First-principles data

crystal	symmetry	method	result
IF3 (iodine trifluoride)	Pnma	r2SCAN+rVV10 shifted to the HSE06 gap	refractive index along the a axis at 589 nm 1.65; n_b(589 nm) 1.98; real part of the refractive index for E ∥ c at 589 nm 1.79
K2SnCl4 (potassium tetrachlorostannate(II))	Cmmm	r2SCAN+rVV10 shifted to the HSE06 gap	refractive index along the a axis at 589 nm 1.76; n_b(589 nm) 1.79; real part of the refractive index for E ∥ c at 589 nm 1.81
C16H10Br2F4N6O2	P-1	r2SCAN+rVV10 shifted to the HSE06 gap	refractive index at 589 nm in a direction 45° from the a axis 1.56; refractive index for 589 nm light polarised at an angle of 24° to the b-axis 1.83; n (λ = 589 nm, E along another direction 45° from a) 1.99
Na3LiU3Se8	R-3m	r2SCAN+rVV10 shifted to the HSE06 gap	index of refraction at 589 nm for light polarized perpendicular to the c-axis 3.51; real part of the refractive index for E ∥ c at 589 nm 2.30